DFT results

wurtzite Al0.67Sc0.33N with substitutional Mg (2.08% of cations) and substitutional O (2.08% of anions) (stress-free, single Al31Sc16MgN47O special quasirandom structure, lowest-barrier path found without constraints for polarization reversal in 48 formula units) was studied in PBEsol (remark: not checked against measurements), where its ferroelectric switching barrier equals 63.8 meV per formula unit.

the ligand-exchange pathway from Si(CH3)4 + Zn(C2H5)2 to Si(CH2CH3)(CH3)3 + Zn(C2H5)(CH3) in the gas phase was studied in PW6B95-D3(BJ)//ωB97X-D3(BJ) (remark: not checked against measurements), where its ΔrH(298 K) equals -8.6 kJ mol⁻¹.

Within r²SCAN, an O atom (bonded to 1 In, 1 Ga and 1 Zn; 2.90 Å from the defect) at an O vacancy holding two H (charge +2; as one H on metal and a hydroxyl; the missing O was bonded to 2 In, 1 Ga and 1 Zn; nearest metals Ga at 1.7 Å, Zn at 2.0 Å, In at 2.6 Å, In at 2.9 Å and Ga at 3.1 Å) in low-density a-InGaZnO4 (ρ = 5.53 g/cm³) (remark: such values missed their lab check; a learned potential made the glass) is found to have an electric quadrupole coupling constant C_Q of the O-17 nucleus of 5.67 MHz and an EFG asymmetry parameter η of 0.37.

Within self-consistent HSE06 on r²SCAN+rVV10 geometries, the short-circuited TaC(111)/wz-AlN(0001)/TaC(111) heterostructure with each electrode terminated by its C plane (single-domain slab with 8 cation planes, TaC in the NaCl structure strained to fit it, atomically abrupt interfaces) (remark: the same calculation in HSE06 missed its lab check; a hybrid is unreliable in the metal) is found to have a conduction-band offset from the electrode Fermi level (P away from the interface) of 2.00 eV, an n-type SBH (polarization into the interface) of 3.68 eV, a hole SBH at the interface on the tail side of the polarization vector of 3.71 eV and a p-type Schottky barrier with polarisation pointing towards the interface of 2.03 eV.

Within r²SCAN, single F atom adsorbed on the fcc Cu(111) surface in each periodic cell (surface cell area 89 Å²) (remark: not checked against measurements) is found to have a k∥-conserving fraction of electron reflection of 0.80 and an interband reflection fraction for electrons of 0.00.

Within HSE06 ΔSCF on r²SCAN+rVV10 geometries, a C atom (in C2H6GaO; bonded to 3 H and C) of the adsorbed product of the step O-GaEt2* + H2O → O-GaEt(OH)* + C2H6 (earlier: GaEt3 binds at O-H and loses Et as C2H6) on silanol-terminated SiO2 (α-cristobalite, (101) face) with 4.9 single ≡Si–OH sites per nm² (surface coverage 0.61 nm⁻²) (remark: its lab check passed, but had no case like this; the product may have lower forms) is found to have a BE(C 1s) relative to E_vac of the surface prior to adsorption (single-line experimental calibration) of 290.25 eV.

TiSi (space group No. 62) (ideal stoichiometry) was studied in r²SCAN + transition-state theory with r²SCAN vibrations (remark: this method missed its lab check on diffusion in compounds; leaves out a mechanism that could be faster; a lower path may exist), where its Arrhenius activation energy of the a-axis net-transport diffusion coefficient (not the tracer one) of Si at 300 °C equals 5.12 eV, its base-10 logarithm of the net-transport diffusion coefficient of silicon along [100], as distinct from its tracer value, in cm²/s at 100 °C equals -68.5, its base-10 logarithm of the net-transport diffusion coefficient of silicon along [100], as distinct from its tracer value, in cm²/s at 300 °C equals -44.4, its base-10 logarithm of the net-transport diffusion coefficient of silicon along [100], as distinct from its tracer value, in cm²/s at 400 °C equals -37.7, its D0 of Si along the a axis for net transport (not tracer diffusion) equals 4 cm²/s and its Va of D_Si parallel to the a-axis (net-transport diffusivity, not tracer) equals 0.44 atomic volumes.

SiH3F(ads) on Mo5Si3(110) with Si termination was studied in rev-vdW-DF2, where its shortest Si–Mo bond length between adsorbate and surface equals 2.52 Å, its shortest H–Mo bond length between adsorbate and surface equals 1.77 Å, its F–Si bond length in the adsorbate equals 1.62 Å and its largest Si-H bond length inside the adsorbate equals 1.73 Å.

aqueous [PtCl(OH)4(H2O)]⁻ (octahedral, singlet) was studied in ωB97M-V/SMD//B3LYP-D4 with 12 explicit outer waters, where its total outer-water charge (IAO) equals -0.44 e.

Within r²SCAN+rVV10, the removal of one surface atom as GaCl3(g) on HCl/hydroxylated β-Ga2O3(010) (HCl coverage 5.8 nm⁻², initial terminal OH 5.8 nm⁻², initial bridging OH 5.8 nm⁻²) (periodic surface cell, 1.37 nm² in area) (remark: not checked against measurements; a rebuilt layer, which a real surface needn't reach; an upper bound) is found to have a removal energy at the easiest site found, with any ligands taken from the surface of 2.45 eV.

Within ωB97X-D3(BJ), the gas-phase ligand exchange SiCl4 + Al(N(CH3)2)3 → SiCl3N(CH3)2 + Al(N(CH3)2)2Cl is found to have a ΔS_rxn at 298 K and 1 bar of 38.5 J/(mol K) and a ΔZPE of reaction of 2.6 kJ mol⁻¹.

Within r²SCAN+rVV10, bis(tert-butylimido)bis(dimethylamido)molybdenum adsorbed on a full inhibitor layer of pyridine (bound by pyridine → C5H4N* + ½ H2; 4.7 per nm²) on bare W(110) (1.48 nm² cell) is found to have a d_min(H_molecule–H_inhibitor) of 2.03 Å, a height of the precursor's Mo relative to the undisturbed layer's topmost non-H atom of 4.0 Å and a net molecular charge in the adsorbed state (Bader partitioning) of 0.00 e.

the gas-phase ion-pair formation e⁻ + SnMe(vinyl) → Sn(vinyl)⁺ + CH3⁻ + e⁻ was studied in B2GP-PLYP-D3(BJ)//ωB97X-D3(BJ) (remark: not checked against measurements), where its thermochemical threshold Eth(0 K) equals 9.06 eV.

The reaction Al* + 3 F* + 3 SiBr4(g) → Al vacancy + AlBr3(g) + 3 SiFBr3(g) at a top Al atom (originally bonded to 3 O and 3 F) on F-terminated α-Al2O3(0001) (15.3 F/nm²) (periodic surface cell, 1.37 nm² in area) was studied in rev-vdW-DF2//r²SCAN+rVV10 (remark: r2SCAN+rVV10 missed its lab check on which materials etch), where its overall ΔE per removed atom equals 3.30 eV.

The (F_i + Au_Si) complex in diamond cubic Si (space group No. 227) (charge +1, spin 1/2, about Cs symmetry, nucleus: Si with 3 Si at 2.33 to 2.36 Å and 1 Au at 2.44 Å, 4.18 Å from the atom with the most spin, mean of 2 alike) was studied in DD-PBE0 on HSE06 geometries (remark: rough, as it's sensitive to the k-mesh; the isotropic part lacks core polarization), where its isotropic HFCC of ²⁹Si equals -18.2 MHz and its anisotropic ²⁹Si hyperfine constant b (A∥ = a + 2b) equals -8.46 MHz.

the gas-phase dissociative ionization e⁻ + Ta(NtBu)(OH) → Ta(NtBu)⁺ + OH + 2 e⁻ was studied in ωB97M-V//ωB97X-D3(BJ) (remark: not checked against measurements; spin-contaminated; a ground state's spin is unsure), where its thermochemical threshold Eth(0 K) equals 12.01 eV.